Simulation summary

Ti₂Bi (space group I4/mmm), at p = 8 GPa by DFT-r2SCAN → (V − V0)/V0 -7.645 %
Y₂Pt (space group Pnma), -1% biaxial strain parallel to (100) by PET-MAD-S 1.6 (machine-learned potential) → volume per atom 24.6 A^3/atom
SrLaAg₂Si₂ (space group Pmma), using the SrLaZn₂Si₂ cell parameters by r2SCAN+rVV10 → mean density of states in a window of roughly ±0.4 eV centred on EF 0.392 states/eV per atom
ThMn₂Si₂ (space group I4/mmm), all spins aligned parallel by DFT-HSE06 → net magnetization 1.39 μ_B/atom
Ca₄Ni₄Si₃Ge (space group R3), +4.5% biaxial strain parallel to (0001) by DFT-r2SCAN → out-of-plane strain normal to (0001) -3.820 %
K2AgCl (space group Cmcm), +4.5% shear strain between [001] and [100] by DFT-r2SCAN → calculated band gap 0.00 eV
Sr4CaZn (space group P4/mmm), -3.6% biaxial strain in the (001) plane by DFT-r2SCAN → volume per atom 42.5 A^3/atom
La₃RuGa (space group Fmmm) by DFT-PBEsol → calculated band gap 0.00 eV
AgAlPbSe₄ (space group I4̄) by DFT-HSE06 → calculated band gap 1.34 eV
Co₂Cu₃Pt₃ (space group Pm) by DFT-r2SCAN → mean density of states in a window of roughly ±0.2 eV centred on EF 0.580 states/eV per atom, spin polarization around the Fermi energy -41.01 %, largest local magnetic moment (spin contribution) 2.199 Bohr magnetons
La₃NbO₇ (space group Pnma), +2.4% biaxial strain parallel to (100) by evGW0@r2SCAN → calculated min. direct gap 5.098 eV
Fe7RhNi2 (space group P3m1) by PET-OMat-S (machine-learned potential) → bulk modulus B0 119 GPa
YSc4N5 (space group I4/m) by rSCAN → calculated band gap 0.43 eV
Co2AgGe4 (space group R-3m) by DFT-r2SCAN → density 7.850 g/cc, average nearest-neighbor distance 2.420 Å, length of lattice vector a 3.832 Å, c 25.76 Å, mean first-shell distance at the Ge site 2.650 Å
Sn2Hg2SeTe3 (space group R-3m) by PET-MAD-S 1.6 (machine-learned potential) → bulk modulus B0 45 GPa
potassium tetrachloroplumbate(II) (K₂PbCl₄) (space group C2/m), +1.6% biaxial strain parallel to (001) by r2SCANh → calculated band gap 4.34 eV